First-principles data

TaNbS2Se2, two-dimensional structure by DFT-PBEsol -> work function 5.02 eV
SnMoSe4, two-dimensional structure, uniaxial strain ε_yy = +0.8%, y in-plane and ⊥ shortest lattice vector by DFT-PBE -> work function 5.29 eV
SbVTe4, two-dimensional structure by RPBE -> work function 4.92 eV
Zr2Se3S3, two-dimensional structure, -2% in-plane biaxial strain by DFT (LDA) (remark: doubtful) -> work function 5.08 eV